Simulation summary

When a 2D sheet of S2Ti (P-3m1) (3 ML) is calculated with PBE+D3(BJ), the energy of cleavage is 0.6 J/m².